MnNiAs [P4/nmm] by r2SCAN meta-GGA => bulk modulus K 111 GPa
Ca₂SBr₂ [P3̄m1] by HSE06 hybrid DFT => calculated bandgap energy 4.52 eV
In₂VAsSe₆ [P2₁/m] by r2SCAN+rVV10 => E_f -0.60 eV/atom
BiCd₂Mn₂InTe₄ [Imm2] by r2SCAN+rVV10 => ρ_calc 5.76 g/cm^3, formation energy ΔEcp relative to the most competing phases 40 meV atom⁻¹, atomization energy per atom 2.88 eV/atom
LiLa2Cr3O6(CO3)2 [P-1] by HSE06 hybrid DFT => calculated minimum direct band gap 4.73 eV
HfRu2Te6 [Pnnm] by r2SCAN+rVV10 => E_f -0.36 eV/atom
La₂Mn₃Ni₄Ga₃(0001) surface [P6/mmm] by r2SCAN meta-GGA => surface energy per unit area 1.50 J/m^2
MgZnSe₂ [I4̄2d] by HSE06 hybrid DFT => magnetization M 0.00 μ_B/atom
Mg₂V₃Mo₆N₁₂ [P3̄1m] by GGA-PBEsol => magnetization M 0.00 μ_B/atom
Co₂Rh₄Be₃Al₂ [R3̄m] by r2SCAN meta-GGA => average volume per atom 11.6 Å3/atom
MnFe6In4GaO18 [Pnnm] by r2SCAN+U+rVV10 => net magnetization after relaxing the spin orientations 0.10 T, ΔE = E(FM) − E(lowest order, noncollinear included) 213 meV per magnetic atom
GaTi2TaO8 [P2/m] by DD-r2SCANH with spin-orbit coupling => lowest direct band-to-band transition energy minus band gap in DD-r2SCANH 0.00 eV
BaC₃P₃O₉NH₁₀ [P1̄] by r2SCAN meta-GGA => bulk modulus K 36 GPa
Sr₂Sc₂O₅ [Pnma] by r2SCAN meta-GGA => ρ_calc 4.76 g/cm^3, atomization energy per atom 6.17 eV/atom
InSiTe3 [R-3] by r2SCAN+rVV10 => bulk modulus K 27 GPa
CaNiScO₄ [Pc] by r2SCAN+U (remark: the magnetic order is undecided) => magnetization M 0.00 μ_B/atom
Nb4CrC4 [I4/m], (100) surface by r2SCAN meta-GGA => surface energy per unit area 2.32 J/m^2
CrAs [P4/nmm] by r2SCAN meta-GGA => modulus of elasticity in shear 52 GPa, E 130 GPa
FeRu₂B(0001) surface [P6₃/mmc] by r2SCAN meta-GGA => surface energy per unit area 2.43 J/m^2
Cu₅InO₄ [I222] by r2SCAN meta-GGA => magnetization M 0.00 μ_B/atom
SrGe₄ [P2₁/m] by r2SCAN+rVV10 => E_f -0.26 eV/atom
BiCoMn2O6 [Pbcm] by r2SCAN+U+rVV10 => average volume per atom 10.7 Å3/atom
MgRu₅ [Pbcm] by r2SCAN meta-GGA => ρ_calc 10.18 g/cm^3, formation energy ΔEcp relative to the most competing phases 77 meV atom⁻¹, atomization energy per atom 5.49 eV/atom, DOS(EF) 0.77 per eV per atom
AgSn₂Bi₃ [P2₁/m] by r2SCAN+rVV10 => calculated bandgap energy 0.00 eV
Mg₄HfN₄ [P3̄] by r2SCAN meta-GGA => calculated bandgap energy 1.57 eV
AuGeNbO₅ [P2₁] by r2SCAN meta-GGA => calculated minimum direct band gap 0.51 eV
CuBeO2 [P42/mmc] by r2SCAN+U+rVV10 => E_f -1.90 eV/atom
Ba₃N₂ [C2/m] by r2SCAN meta-GGA => ρ_calc 4.56 g/cm^3, atomization energy per atom 3.73 eV/atom, DOS(EF) 0.478 per eV per atom; vs experimental value: Ba3N2 (phase not stated): density 4.783 g/cm³ (298 K)
Cu₂Mn₃Se₄ [P4̄3m] by r2SCAN meta-GGA => bulk modulus K 57 GPa
Hf₁₀MnSb₅(100) surface [I422] by r2SCAN meta-GGA => electron work function 4.12 eV
Be₃Sb₂P₄ [P2₁] by r2SCAN+rVV10 => E_f -0.19 eV/atom
Tm4OsTe [Pnma] by r2SCAN meta-GGA => E_f -0.74 eV/atom